Calculations on the (010) surface of WMo (Imma) (6.7 Å film) with PBE (remark: doubtful: it includes the strain energy of another functional's geometry) yield a surface energy of 3.19 J/m2. Calculations on a (110)-oriented Al2 Co1 Ni1 surface (#123) (6.0 Å thick film) with EAM (force field) yield a surface energy of 2.45 J/m2. Calculations on a (100)-oriented La1 Sb1 Sc1 surface (#139) (9.0 Å thick film) with PBEsol yield a surface energy of 1.09 J/m2. With PBEsol, we obtain for a (110)-oriented Ga1 Lu2 Mg1 surface (#225) (10.0 Å thick film) a surface energy of 1.10 J/m2. Calculations on a (001)-oriented cristobalite-type GeO<sub>2</sub> surface (#92) (9.1 Å thick film) with SCAN (remark: doubtful: it includes the strain energy of another functional's geometry) yield a surface energy of 1.65 J/m2. Calculations on a (110)-oriented Au1 Ir1 Ni2 surface (#47) (6.5 Å thick film) with PBEsol (remark: doubtful: it includes the strain energy of another functional's geometry) yield a surface energy of 1.94 J/m2. With PBEsol, we obtain for a (11-20)-oriented Al2 Ga1 P3 surface (#156) (3.9 Å thick film) a surface energy of 0.77 J/m2. Calculations on the (110) facet of tetrataenite (NiFe) (10.5 Å thick film) with WC (remark: doubtful: it includes the strain energy of another functional's geometry) yield a surface energy of 2.75 J/m2.